First-principles data

- (11-20)-oriented SrAlSiH surface (No. 156), 4.2 Å thick layer: MACE-MPA-0 (machine-learned potential) E<sub>surf</sub> 0.9 J m⁻²
- (100)-oriented GdCuO<sub>3</sub> surface (No. 62), 6.2 Å thick layer: PBEsol IP 5.6 eV
- Hf<sub>2</sub>Zr<sub>2</sub>S<sub>5</sub>Te<sub>3</sub> (No. 1), neutral Te vacancy defect (site 3 of 3), 24-atom host supercell, chemical potentials taken from the elemental phases: vdW-DF3-opt2 (remark: doubtful: it includes the strain energy of another functional's geometry) defect formation energy 3.0 eV
- NiB (Pnma), (001) surface, 11.8 Å film: PET-OMat-S (machine-learned potential) E<sub>surf</sub> 1.7 J m⁻²
- ZrSi<sub>3</sub>S<sub>8</sub> (No. 164): rVV10 (remark: doubtful: the cell and its end members may not have kept one structure) SiS<sub>2</sub>–ZrS<sub>2</sub> mixing energy (P-3m1 endmembers as reference) 114.9 meV per atom
- In<sub>6</sub>Ga (No. 12), Si on the In site (next to 2 Ga and 10 In), on 1 of 24 sublattice sites: OFR2 (remark: doubtful: it includes the strain energy of another functional's geometry) substitution energy 0.9 eV
- ScAlTa2O8 (P2/m): evGW0@r²SCAN calculated widest gap in the density of states around E<sub>F</sub> 4.291 eV, calculated occupied-unoccupied gap 4.291 eV
- LaCN<sub>2</sub>F (No. 11): HSE06 volume per atom 14 Å³ per atom
- Sr2GeTe4 (Ama2): HSE06 calculated widest gap in the density of states around E<sub>F</sub> 1.334 eV, calculated occupied-unoccupied gap 1.334 eV
- W2Mo5CrN8 (P3m1), C substituting for N (site 5 of 8), 12.5% C: r²SCAN density of states within about 0.4 eV of the Fermi energy 0.426 states/eV per atom
- (110)-oriented IrRhIn<sub>2</sub> surface (No. 225), 6.8 Å thick layer: r²SCAN+SOC electron work function 4.7 eV
- In<sub>2</sub>S<sub>3</sub> (No. 36), freestanding sheet, 2 ML: r²SCAN+D3(BJ)-ATM electron band mass 0.23 m_0
- Cu<sub>2</sub>C<sub>2</sub>N<sub>2</sub>SeS (No. 8): HSE06 E<sub>form</sub> 0.1 eV atom⁻¹
- Ni<sub>2</sub>AuCu<sub>8</sub>, thin (001)-oriented layer, thickness: approx. 11 Å, indexing: ordered cell: HSE03 electron work function 4.3 eV
- (0001)-oriented La<sub>3</sub>Co<sub>3</sub>Sb surface (No. 176), 10.6 Å thick layer: N12 net magnetization 0.0 μ_B/atom
- (110)-oriented CaMg<sub>4</sub>La<sub>5</sub> surface (No. 123), 5.6 Å thick layer: HISS density of states within about 0.2 eV of the Fermi energy 0.881 states/eV per atom